Computed values

Q: What does PBEsol give for a single Rh adatom at an A-type step on Rh(111) (remark: the same calculation in r2SCAN+rVV10 missed its lab check on barriers)?
A: The diffusion barrier for hops on the terrace above the step is 0.170 eV, the step-edge diffusion barrier (hopping along the step's foot) is 0.783 eV, the E<sub>a</sub> for step descent by hopping (initial state at the upper step edge) is 0.757 eV, the Ehrlich–Schwoebel barrier for hopping (step-descent saddle energy minus terrace saddle energy) is 0.551 eV, the step-edge exchange barrier for downward transport, referenced to the adatom at the upper edge is 0.450 eV and the ESB for descent by exchange (descent transition state relative to terrace transition state) is 0.244 eV.

Task: estimate the DD-RSH-CAM result for interstitial B in wurtzite BeO (P63mc) (remark: a lower state may be missing; the guest may have taken a host atom's site; the host's gap may be too wide; this method missed its lab check).
Answer: ε(3+/+) − E<sub>v</sub> 6.05 eV and E<sub>c</sub> − ε(3+/+) 5.62 eV

Q: What does r2SCAN+rVV10 give for acetylacetone (enol) adsorbed on hydroxylated monoclinic HfO2(-111), with 2.3 terminal OH and 2.3 bridging OH per nm² (adsorbed without dissociation, 0.76/nm²) (remark: at best metastable, as a reacted form is lower in r2SCAN+rVV10; a bond of the surface opens)?
A: The shortest bond from adsorbate O to surface Hf is 2.09 Å, the shortest bond from adsorbate C to surface O is 1.40 Å, the largest adsorption-induced change in C-O bond length is 0.169 Å, the largest change in carbon-carbon bond length on adsorption is 0.137 Å and the largest adsorption-induced change in O-H bond length is -0.048 Å.

Task: estimate the PBE0-D3(BJ)//ωB97X-D3(BJ) result for the gas-phase dissociative electron attachment e⁻ + AlMe(NH2)2 → AlMe(NH2) + NH2⁻ (remark: not checked against measurements).
Answer: reaction threshold energy from thermochemistry at 0 K 3.86 eV

Q: What does r2SCAN-D4/SMD//B3LYP-D4 with no outer waters and a literature proton hydration energy give for the ionization equilibrium [Ru(C<sub>2</sub>O<sub>4</sub>)(H<sub>2</sub>O)<sub>4</sub>]⁺ ⇌ H⁺ + [Ru(C<sub>2</sub>O<sub>4</sub>)(OH)(H<sub>2</sub>O)<sub>3</sub>] in aqueous media (ligand, in any protonation state: oxalate) (remark: the same calculation in ωB97M-V/SMD missed its lab check; the method's mean absolute error on like measurements is 4.0 log units)?
A: The pKa (25 °C) is -1.4.

Q: What does r2SCAN+rVV10 give for a nonpolar o-phase (Pbcn) Hf<sub>0.5</sub>Zr<sub>0.5</sub>O<sub>2</sub> (101) film with 8 layers of metal ions and vacuum on both sides (Miller indices referred to a 4.9 × 5.7 × 5.2 Å cell, alternating Hf and Zr planes, clean surface) (remark: not checked against measurements; it may have no barrier to the lower form; only metastable)?
A: The mean metal–ligand bond distance ⟨d⟩ in metal layer 1 numbered from the termination with the higher vacuum level is 2.089 Å, the mean metal–ligand bond distance ⟨d⟩ in metal layer 2 numbered from the termination with the higher vacuum level is 2.109 Å, the mean metal–ligand bond distance ⟨d⟩ in metal layer 3 numbered from the termination with the higher vacuum level is 2.081 Å, the mean metal–ligand bond distance ⟨d⟩ in metal layer 4 numbered from the termination with the higher vacuum level is 2.088 Å, the mean metal–ligand bond distance ⟨d⟩ in metal layer 5 numbered from the termination with the higher vacuum level is 2.086 Å and the mean metal–ligand bond distance ⟨d⟩ in metal layer 6 numbered from the termination with the higher vacuum level is 2.078 Å.

Task: estimate the r2SCAN result for a Zn atom (bonded to 4 O at 1.93 to 2.10 Å) in amorphous InGaZnO<sub>4</sub> (quenched sample no. 4, free of defects) (remark: such values missed their lab check; a learned potential made the glass).
Answer: nuclear quadrupole coupling constant C_Q of ⁶⁷Zn -17.6 MHz and η (EFG) 0.14

Task: estimate the HSE06 (relaxed in HSE06) result for a peroxide O-O bond arising from self-trapping of holes (net charge +2) in the amorphous In<sub>2</sub>O<sub>3</sub> network (in a few-Å radius around an O site at the VB edge, original nearest neighbors In 2.05 Å, In 2.07 Å, In 2.08 Å) (remark: a learned potential made the glass; not checked against measurements, and a related check on crystals missed; one site in one model; includes a lasting rearrangement of the glass).
Answer: effective correlation energy U -0.53 eV